{"formula": "bismuth(III) oxide", "sg": "#114", "lab value": "Bi2O3 (β (tetragonal)): Young's modulus = 90 GPa (490 nm film on fused quartz, (021) oriented, nanoindentation)", "xc": "r²SCAN", "shear modulus [GPa]": 30, "Young's modulus E [GPa]": 70}
{"formula": "PtZnCu₂O₄", "sg": "#65", "xc": "r²SCAN+U", "formation enthalpy [eV/atom]": -0.96}
{"formula": "Ti₃Y₂O₉", "sg": "#62", "xc": "r²SCAN", "shear modulus [GPa]": 101, "Young's modulus E [GPa]": 256}
{"formula": "InPb₂TlSe₄", "sg": "#65", "xc": "r²SCAN", "net magnetic moment μ [Bohr magnetons per atom]": 0.00}